Computed values

compound, space group, functional, L* value, CIELAB a*, b*, chroma C*
Ag2ZnAl, P2/m, DFT-r2SCAN, 89, -1, 1, 1
CaYNi2P2, P-3m1, DFT-r2SCAN, 74, -14, 14, 19
hexagonal EuCdSn, P63mc, DFT-r2SCAN, 82, -6, 3, 6
HfTaCN, R3m, DFT-r2SCAN, 89, -6, 26, 26
orthorhombic La3Ag2Al9, Immm, DFT-r2SCAN, 82, -1, 1, 1
orthorhombic CaAg2Ga5, Immm, DFT-r2SCAN, 88, -1, 1, 1
hexagonal Y6Ir5Al7, P63/mcm, DFT-r2SCAN, 77, -1, 6, 7
NiZrTe2, Cmce, r2SCAN+rVV10, 66, 4, -1, 4
AgPdSe3, C2/m, DFT-r2SCAN, 74, 0.00, 9, 9
orthorhombic Au3GaSi, Cmcm, DFT-r2SCAN, 75, 2, 1, 2
tetragonal La2MgPd4Ge3, P-4m2, DFT-r2SCAN, 75, -3, 9, 10
orthorhombic BaMg5Al2, Immm, DFT-r2SCAN, 86, -2, -1, 2
rhombohedral Zn3Ga4, R-3, DFT-r2SCAN, 97, 0.00, 0.00, 0.00
Pd2ZrAl, P4/mmm, DFT-r2SCAN, 79, -2, 22, 22
tetragonal Ca5Pd3, I4/mcm, DFT-r2SCAN, 78, 6, 7, 9
hexagonal Zr4SnC2Te, P-6m2, DFT-r2SCAN, 74, -1, 4, 4
Sr2Pd5Sn4, Fmmm, DFT-r2SCAN, 73, 3, 4, 5
monoclinic Y4AuSe2S, P2/m, DFT-r2SCAN, 67, 0.00, 7, 7
rhombohedral BaZn3Sb3, R-3, r2SCAN+rVV10, 66, -4, -3, 5
cubic NbFe4Sn, F-43m, DFT-r2SCAN, 80, 1, 3, 3
orthorhombic Ca8Si11, Imm2, DFT-r2SCAN, 67, 2, -5, 5
rhombohedral Ba2PtCu6Ga, R-3m, DFT-r2SCAN, 79, 0.00, 5, 5
orthorhombic ZrAuZnSn, Pmmm, DFT-r2SCAN, 78, -4, 1, 4
cubic Y4CoAg, F-43m, DFT-r2SCAN, 80, 4, -5, 6